YGa3S6 (R-3)
functional: AMSET (on r²SCAN's bands)
μ$_n$ in the cell: 37.7 cm2/V·s
μ$_h$ in the photovoltaic cell: 23.8 cm2/V·s

HP-Bi2O3 (P31c)
functional: AMSET (on r²SCAN's bands)
μ$_n$ in the cell: 66.2 cm2/V·s
μ$_h$ in the photovoltaic cell: 7.2 cm2/V·s

tetragonal germanium ditelluride (I$\bar{4}$2d)
functional: AMSET (on r²SCAN's bands)
μ$_n$ in the cell: 74.5 cm2/V·s
μ$_h$ in the photovoltaic cell: 68.0 cm2/V·s

ZnBe3Te4 (P-43m)
functional: AMSET (on r²SCAN's bands)
μ$_n$ in the cell: 271.9 cm2/V·s
μ$_h$ in the photovoltaic cell: 191.2 cm2/V·s

rhombohedral LaSiTe$_3$ (R$\bar{3}$), light: lamp, lifetime: 1, gap: HSE06, bands: semilocal
functional: AMSET (on r²SCAN's bands)
μ$_n$ in the cell: 25.3 cm2/V·s
μ$_h$ in the photovoltaic cell: 4.0 cm2/V·s

tetragonal Ca$_8$As$_5$Br (I$\bar{4}$)
functional: AMSET (on r²SCAN's bands)
μ$_n$ in the cell: 10.2 cm2/V·s
μ$_h$ in the photovoltaic cell: 29.5 cm2/V·s

γ-orthorhombic elemental boron
functional: AMSET (on r²SCAN's bands)
μ$_n$ in the cell: 489.8 cm2/V·s
μ$_h$ in the photovoltaic cell: 292.1 cm2/V·s

rhombohedral tellurium disulfide (R$\bar{3}$m)
functional: AMSET (on r²SCAN's bands)
μ$_n$ in the cell: 170.6 cm2/V·s
μ$_h$ in the photovoltaic cell: 24.2 cm2/V·s

Na3BiO4 (P2/c), light: sun, lifetime: 1, gap: G0W0, bands: semilocal
functional: AMSET (on r²SCAN's bands)
μ$_n$ in the cell: 42.4 cm2/V·s
μ$_h$ in the photovoltaic cell: 1.0 cm2/V·s

ZnAl4As4Se (Pmn21), light: lamp, lifetime: 1, gap: HSE06, bands: semilocal
functional: AMSET (on r²SCAN's bands)
μ$_n$ in the cell: 237.0 cm2/V·s
μ$_h$ in the photovoltaic cell: 101.7 cm2/V·s